First-principles data

Compound, System, Functional, Remark, Total energy minus that of 4 perovskite CaTiO₃ + 1 rock-salt CaO [meV per formula unit]
RP-type layered perovskite Ca₅Ti₄O₁₃, stress-free, DFT (PBEsol), not checked against measurements, 82.0